Calculated properties

DFT (r2SCAN) run on tetragonal Sr₂Pd₃AuGe₄ (P4̄m2) finished: width of hyperbolic range = 0.00 eV, mean interband ε2 from 800 to 2500 nm = 36
DFT (r2SCAN) run on Y4Rh2CuGa (P4/mmm) finished: width of hyperbolic range = 0.00 eV, mean interband ε2 from 800 to 2500 nm = 25
r²SCAN+rVV10 run on rhombohedral La₄S₃ (R3̄m) finished: width of hyperbolic range = 0.00 eV, mean interband ε2 from 800 to 2500 nm = 31
DFT (r2SCAN) run on tetragonal Sr₂Pt₃Zn₄Ga (P4̄m2) finished: width of hyperbolic range = 0.00 eV, mean interband ε2 from 800 to 2500 nm = 40
DFT (r2SCAN) run on tetragonal NiCu₃ (P4/mmm) finished: width of hyperbolic range = 0.00 eV, mean interband ε2 from 800 to 2500 nm = 32
DFT (r2SCAN) run on hexagonal Zr₃NiPd₂Zn₃ (P6̄2m) finished: width of hyperbolic range = 0.00 eV, mean interband ε2 from 800 to 2500 nm = 40
r²SCAN+rVV10 run on Sr2RhPdBi4 (Amm2) finished: width of hyperbolic range = 0.00 eV, mean interband ε2 from 800 to 2500 nm = 36
DFT (r2SCAN) run on tetragonal BaRh₂Sb₂ (P4/nmm) finished: width of hyperbolic range = 0.00 eV, mean interband ε2 from 800 to 2500 nm = 30
DFT (r2SCAN) run on Ca3Pt4Al7 (C2/m) finished: width of hyperbolic range = 0.00 eV, mean interband ε2 from 800 to 2500 nm = 47
DFT (r2SCAN) run on hexagonal LaY₂Cu₆ (P6/mmm) finished: width of hyperbolic range = 0.00 eV, mean interband ε2 from 800 to 2500 nm = 44
r²SCAN+rVV10 run on tetragonal Sr₂Ge₂Bi (P4/mbm) finished: width of hyperbolic range = 0.14 eV, mean interband ε2 from 800 to 2500 nm = 20
r²SCAN+rVV10 run on In2Bi (Cmcm) finished: width of hyperbolic range = 0.00 eV, mean interband ε2 from 800 to 2500 nm = 60
DFT (r2SCAN) run on BaRh5Sb2 (Immm) finished: width of hyperbolic range = 0.00 eV, mean interband ε2 from 800 to 2500 nm = 40
DFT (r2SCAN) run on rhombohedral V₄C₃ (R3̄m) finished: width of hyperbolic range = 0.00 eV, mean interband ε2 from 800 to 2500 nm = 51
DFT (r2SCAN) run on Nb2Fe3Ru (P63/mmc) finished: width of hyperbolic range = 0.00 eV, mean interband ε2 from 800 to 2500 nm = 69
DFT (r2SCAN) run on orthorhombic Nb₃W₂Mo (Cmmm) finished: width of hyperbolic range = 0.00 eV, mean interband ε2 from 800 to 2500 nm = 29